crystal & space group & case & theory & remark & result \\
\hline
Hf$_{2}$Mo & Cmcm, orthorhombic & [010] axis strained uniaxially by +1% & r²SCAN & - & cell length a 3.370 Å; cell length b 14.36 Å; c-axis length 4.913 Å; mass density 12.65 g/cc; mean nearest-neighbour (NN) spacing 2.734 Å; shortest Mo–neighbor distance in the first coordination shell 2.712 Å \\
CsTlSe & C2/m & - & PET-OMat-S (machine-learned potential) & - & cell volume per atom 44 Å³/atom \\
ClLuO$_4$Sb$_2$ & P4/mmm, tetragonal & - & HSE & - & computed band gap 1.8 eV \\
InAl3Sb2As2 & Cm & +1.6% biaxial strain in the (010) plane, other dimensions held & r²SCANh & - & computed band gap 0.6 eV \\
CaAl & Cmcm & on the lattice of SrAl & GGA-PBEsol & - & D(E) averaged from about 0.2 eV below to about 0.2 eV above E$_{F}$ 0.701 states/eV per atom; average v$_{F}$ 4.266 10⁵ m/s \\
Fe$_{6}$TlGe & P4/mmm, tetragonal & - & MACE-MPA-0 (machine-learned potential) & - & lowest ω$_{opt}$(Γ) (< 0 if imaginary) 76.06 cm-1 \\
Pd$_{5}$Zn$_{2}$Cu & I4/mmm, tetragonal & - & r²SCAN & - & resistivity ρ at 300 K 9 μΩ cm \\
Au$_{2}$As & Fm$\bar{3}$m, cubic & - & r²SCAN & without LO-TO splitting & highest-frequency Γ mode without LO–TO splitting 96 cm-1 \\